Computed values

| formula | case | method | remark | quadrupolar coupling C_Q(²H) [MHz] | electric field gradient asymmetry parameter |
|---|---|---|---|---|---|
| amorphous ternary oxide containing gallium and zinc in a mole ratio of 1 to 2 | H atom (of a hydroxyl; nearest O at 0.996 and 1.73 Å; its O has Ga at 1.84 Å (which has 4 O), Ga at 1.88 Å (4 O)) at interstitial H (charge -1; as a hydroxyl; nearest metals Ga at 2.4 Å, Ga at 2.5 Å, Zn at 2.8 Å, Ga at 2.8 Å and Zn at 3.3 Å) | LAK on r2SCAN geometries | such values missed their lab check, which had only other elements; a learned potential made the glass; it may ionize in a larger cell; metals trap two of the electrons, and in HSE06 such forms are almost never as stable as charge +1; includes a lasting rearrangement of the glass | 0.204 | 0.10 |